{"formula": "amorphous 2:1:2 indium-gallium-zinc oxide", "case": "O atom (bonded to 2 Ga and 1 Zn; 3.03 Å from the defect) at an O vacancy (charge +2; the missing O was bonded to 1 Ga and 3 Zn; nearest metals Ga at 1.8 Å, Zn at 2.0 Å, Zn at 2.2 Å, Zn at 2.7 Å and In at 3.6 Å)", "xc": "DFT (r2SCAN)", "remark": "such values missed their lab check; a learned potential made the glass", "¹⁷O quadrupolar coupling constant C_Q [MHz]": -4.76, "η_Q": 0.53}